First-principles data

- Ru(0001) (clean surface), RuO4 adsorbed on a full inhibitor layer of butyltrihydroxysilane (bound by Si(nBu)(OH)3 → SiC4H11O3* + ½ H2; 5.1 per nm²), less one molecule per cell,, 1.57 nm² supercell: optB88-vdW//r2SCAN+rVV10 (remark: not checked against measurements; the adsorbed precursor is ionized, so this holds only at about one per cell; the reference layer relaxed to a lower form) energy of molecular adsorption, with negative values meaning bound -1.21 eV
- bare (110) face of RuO2, HfCl4 adsorbed, 1.18 nm² supercell: r2SCAN+rVV10 (remark: r2SCAN+rVV10's magnetism here may be an artefact) energy of molecular adsorption, with negative values meaning bound -3.30 eV
- amorphous Al2O3 with a surface F density of 7.2 nm⁻², tricarbonyl(2,3-dimethylbutadiene)ruthenium adsorbed, 1.11 nm² supercell: HSE06-D3(BJ)//r2SCAN+rVV10 (remark: not checked against measurements; one patch of a glass that a learned potential made; the slab has a lower form) energy of molecular adsorption, with negative values meaning bound -1.25 eV
- Ge(100)-(2×1):H with one H per dimer atom, SiCl4 adsorbed, 1.28 nm² supercell: optB88-vdW//r2SCAN+rVV10 (remark: not checked against measurements) energy of molecular adsorption, with negative values meaning bound -0.43 eV
- 4H-SiC(0001) surface with each outermost Si atom capped by a single H, MoCl5 adsorbed, 0.98 nm² supercell: r2SCAN+rVV10 (remark: not checked against measurements; on the hexagonally stacked one of this polytype's two terraces) energy of molecular adsorption, with negative values meaning bound -0.36 eV
- bare CoSi2(111), ending in a Si-Co-Si trilayer, RuO4 adsorbed, 1.10 nm² cell: RPBE//r2SCAN+rVV10 (remark: not checked against measurements) energy of molecular adsorption, with negative values meaning bound -3.58 eV
- Cu2O(100) with 5.6 bridging OH/nm² (model of native copper oxide), bis(ethylcyclopentadienyl)ruthenium adsorbed on a full inhibitor layer of 3-hexyne (bound by hexyne + H* → C6H11*; 2.8 per nm²), less one molecule per cell,, 1.43 nm² supercell: HSE06-D3(BJ)//r2SCAN+rVV10 (remark: not checked against measurements) energy of molecular adsorption, with negative values meaning bound -1.20 eV
- θ-TaN(0001) bearing a full NH overlayer in the N sites of the following layer, (dimethylamino)trimethylsilane adsorbed, 0.89 nm² supercell: RPBE//r2SCAN+rVV10 (remark: not checked against measurements; a structure isn't fully relaxed; its electronic state is in doubt) energy of molecular adsorption, with negative values meaning bound 0.40 eV
- unpassivated (010)-oriented NiSi (Pnma axes, with b the smallest lattice constant), (cyclopentadienyl)tris(dimethylamido)hafnium adsorbed, 1.13 nm² supercell: optB88-vdW//r2SCAN+rVV10 (remark: not checked against measurements; the slab has a lower form) energy of molecular adsorption, with negative values meaning bound -1.87 eV
- Si0.5Ge0.5(100), with OH on each dimer's Si and H on its Ge, on alternate sides of the row, tricarbonyl(trimethylenemethane)ruthenium adsorbed on a full inhibitor layer of (dimethylamino)trimethylsilane (bound by SiMe3(NMe2) + H* → SiC3H9* + C2H7N; 3.3 per nm²), 1.22 nm² cell: optB88-vdW//r2SCAN+rVV10 (remark: not checked against measurements; one random arrangement of the alloy) energy of molecular adsorption, with negative values meaning bound -0.62 eV
- amorphous Si3N4 with 4.3 NH2 and 4.3 NH per 100 Å² of surface, bis(1-dimethylamino-2-propoxo)copper adsorbed, 2.33 nm² supercell: HSE06-D3(BJ)//r2SCAN+rVV10 (remark: not checked against measurements; one patch of a glass that a learned potential made; the slab has a lower form) energy of molecular adsorption, with negative values meaning bound -1.47 eV
- Cu(111) (clean surface), (cyclopentadienyl)tris(dimethylamido)hafnium adsorbed on a full inhibitor layer of butyltrihydroxysilane (bound by Si(nBu)(OH)3 → SiC4H11O3* + ½ H2; 5.4 per nm²), 1.48 nm² supercell: optB88-vdW//r2SCAN+rVV10 (remark: not checked against measurements; the reference layer relaxed to a lower form) energy of molecular adsorption, with negative values meaning bound -0.75 eV
- OH-terminated amorphous SiO2 (4.1 OH nm⁻²), triisobutylaluminium adsorbed on a full inhibitor layer of (dimethylamino)trimethylsilane (bound by SiMe3(NMe2) + H* → SiC3H9* + C2H7N; 2.8 per nm²), less one molecule per cell,, 1.45 nm² supercell: optB88-vdW//r2SCAN+rVV10 (remark: not checked against measurements; one patch of a glass that a learned potential made; the slab has a lower form) energy of molecular adsorption, with negative values meaning bound -1.35 eV
- Ir(111) (clean surface), bis(ethylcyclopentadienyl)ruthenium adsorbed on a full inhibitor layer of aniline (bound by aniline → aniline*; 1.3 per nm²), 1.59 nm² supercell: rev-vdW-DF2//r2SCAN+rVV10 (remark: not checked against measurements) energy of molecular adsorption, with negative values meaning bound -1.12 eV
- OH-terminated amorphous HfO2 (6.7 OH nm⁻²), HfCl4 adsorbed on a full inhibitor layer of 1,2-ethanedithiol (bound by ethanedithiol + OH* → C2H5S2* + H2O; 3.3 per nm²), 1.19 nm² supercell: ωB97M-V//r2SCAN+rVV10 (remark: not checked against measurements; one patch of a glass that a learned potential made) energy of molecular adsorption, with negative values meaning bound -1.26 eV
- (111) face of TiN with a complete NH adlayer in the bulk-continuation nitrogen sites, MoOCl4 adsorbed, 0.93 nm² supercell: RPBE//r2SCAN+rVV10 (remark: not checked against measurements; crowded by its periodic images; the adsorbed molecule is an ion) energy of molecular adsorption, with negative values meaning bound -1.41 eV